Computed values

Formula  Symmetry  System  Method  Remark  Result
rhombohedral LiGeP  R3m  -  DFT-r2SCAN  -  theoretical band gap 1.13 eV
tetragonal Y2CdCu intermetallic  P4/mmm  -  DFT-PBEsol  -  theoretical band gap 0.00 eV
NaAlAsH  P63mc  +2% uniaxial strain along [11-20]  GW (G0W0 from r2SCAN)  -  theoretical band gap 3.01 eV
orthorhombic tantalum niobium phosphide TaNbP2  Pmm2  (010)-plane biaxial strain: +0.75%  DFT-r2SCAN  without LO-TO splitting  top optical phonon 398 cm⁻¹